Simulation summary

Formula & Case & Functional & Remark & Energy of the conduction valley at 0.21 of the way from Γ to Z relative to the band edge in the undoped host [eV] & Doping-induced change in the energy of the electron valley at 0.21 along the Γ→Z line above the conduction band edge [eV] & Height of the R conduction valley above the conduction band minimum, undoped host [eV] & Change upon doping in the energy offset of the R conduction valley from the CBM [eV] \\
\hline
InAlP2 (P-4m2) with C on 3.12% of the P sites (6.8×10²⁰ cm⁻³) & ordered alloy, periodic array of neutral dopants, at the undoped r2SCAN lattice, no spin-orbit coupling & DFT-r2SCAN & not checked against measurements & 0.134 & -0.032 & 0.267 & -0.042 \\